Formula & Space group & Theory & Bulk modulus B [GPa] \\
\hline
InAlGaAs2P & Cm & PBEsol & 68 \\